Within PBEsol, the potassium sodium ruthenium oxide KNaRu2O6 (space group C2/c) (remark: not the ground state) is found to have a bulk modulus of 22 GPa.

Sr4As2Te (space group Fd-3m) was studied in HSE12, where its bulk modulus equals 30 GPa.

In2Cs2As2O (space group C2/m) was studied in r2SCAN, where its bulk modulus equals 24 GPa.

Ta2VMn2Co intermetallic (space group Cmcm) was studied in SevenNet-0 (machine-learned potential), where its bulk modulus equals 192 GPa.

Sn2In4Ag2AuCu3 (space group Fmm2) was studied in PET-OMAD-S (machine-learned potential), where its bulk modulus equals 76 GPa.

Within PBEsol, the manganese iron germanide MnFe4Ge3 (space group Im-3m) is found to have a bulk modulus of 233 GPa.

Within MACE-MPA-0 (machine-learned potential), ScZr4Co5 intermetallic (space group P4/mmm) is found to have a bulk modulus of 124 GPa.

the lead cadmium tin telluride Pb3CdSnTe5 (space group Cm) was studied in PBEsol (remark: doubtful: it relaxed to a cell whose proportions differ from the given one's by over 8%), where its bulk modulus equals 47 GPa.

Within PET-OMat-S (machine-learned potential), the hafnium zirconium iron arsenide Hf4Zr2FeAs2 (space group Amm2) is found to have a bulk modulus of 126 GPa.

the lanthanum copper hafnium nitride LaCuHf2N4 (space group Cmcm) was studied in r2SCAN, where its bulk modulus equals 205 GPa.

Within r2SCAN, Zr6MnSn2 intermetallic (space group P-62m) is found to have a bulk modulus of 111 GPa.

the cesium rubidium cadmium antimonide CsRbCd2Sb2 (space group P4mm) was studied in MACE-MPA-0 (machine-learned potential), where its bulk modulus equals 17 GPa.